Calculated properties

We ran r2SCAN+rVV10 on Cu_Ge in β-trigermanium tetranitride (1 out of 18) and found that its computed widest gap near the Fermi level is 1.822 eV and its computed gap between filled and empty levels is 0.166 eV. We ran MACE-MPA-0 (machine-learned potential) on N4Nb2TaV(11-20) (P-6m2, no. 187) (d_slab = 7.2 Å) and found that its surface energy is 2.20 J/m². We ran HSE on the (100) surface of CaMnAsH (P4/nmm) (7.6 Å film) and found that its density of states within about 0.2 eV of the Fermi level is 0.178 states/eV per atom, its spin polarisation near the Fermi level is 34.34 % and its largest spin moment on one atom is 3.951 μB. When a sheet of CdHgTe2 (P21/c) (3 layers) is calculated with HSE12, the ionization energy is 5.83 eV. When V_Ru (q = 0) (site 2 of 3) in Al4MnRu5 (P4/mmm, no. 123) (supercell of 40 atoms) is calculated with r²SCAN (remark: doubtful), the density of states within about 0.4 eV of the Fermi level is 0.694 states/eV per atom, the spin polarisation near the Fermi level is 23.85 %, the net spin moment of the cell is 9.693 μB and the largest spin moment on one atom is 3.413 μB. We ran SOGGA on Au3InSc4(11-20) (R-3m, no. 166) (d_slab = 4.8 Å) (remark: doubtful: it includes the strain energy of another functional's geometry) and found that its surface energy is 1.28 J/m². When B_Si (site 1 of 2) in CuInO6Si2 (R3, no. 146) (1 out of 8) is calculated with r²SCAN, the lattice constant a is 4.829 Å, the lattice constant c is 14.56 Å, the mean distance from the doped site to its 6 nearest neighbours is 2.088 Å and the change in volume per atom is 0.264 %. When V_Co (q = 0) in Co3GaMg2 (R-3m, no. 166) (relative to the pure elements, supercell of 24 atoms) is calculated with HSE (remark: doubtful: it includes the strain energy of another functional's geometry), the formation energy is 1.55 eV. We ran r²SCAN on CaCoGa4Ni2 (R-3m, no. 166) and found that its density of states within about 0.2 eV of the Fermi level is 0.500 states/eV per atom. We ran WC on Pt_Sc in hexagonal delafossite CuO2Sc (1 out of 8) and found that its computed gap between filled and empty levels is 0.267 eV. When bulk VB2 (P6/mmm) is measured, the band gap is 0 eV (a metal, no gap). When AlB2-type vanadium diboride(10-11) (d_slab = 11.7 Å) is calculated with HSE, the computed band gap is 0.00 eV. When Au_Zn in Ag2SnZn2 (P4/mbm, no. 127) (1 out of 12) is calculated with DFT-LDA (remark: doubtful: it includes the strain energy of another functional's geometry), the substitution energy is -0.57 eV.